| formula | case | functional | remark | log10 of the upper limit to the high-pressure-limit rate constant (s⁻¹) at 200 °C | log10 of the upper limit to the high-pressure-limit rate constant (s⁻¹) at 300 °C | log10 of the upper limit to the high-pressure-limit rate constant (s⁻¹) at 400 °C |
|---|---|---|---|---|---|---|
| gas-phase reaction YCp2(hmds) → YCp2 + hmds | hmds: bis(trimethylsilyl)amido | a collision-limit estimate on ωB97M-V//PBE0-D3(BJ) | not checked against measurements | -31.3 | -22.1 | -15.6 |
| gas-phase reaction IrCp(CO)2 → Ir(CO)2 + Cp | - | a collision-limit estimate on ωB97M(2)//PBE0-D3(BJ) | not checked against measurements; far from the other functionals; spin-orbit coupling is treated only roughly | -28.2 | -19.9 | -14.1 |
| gas-phase reaction [AlMe2F]2 → 2 AlMe2F | - | a collision-limit estimate on CCSD(T)//PBE0-D3(BJ) | not checked against measurements | 0.2 | 3.7 | 6.2 |
| the gas-phase reaction W(CO)5(PF3) → W(CO)4(PF3) + CO | - | a collision-limit estimate on ωB97M(2)//PBE0-D3(BJ) | not checked against measurements | -4.5 | -0.6 | 2.0 |